DFT results

| crystal | space group | system | method | mean outward shift of the defect site's first shell of neighbours [Å] | largest shift of a host atom [Å] |
|---|---|---|---|---|---|
| trigonal RhPt2Ga2 | #164 | neutral Ga(Pt) center, 45 atoms per supercell | r²SCAN | 0.003 | 0.136 |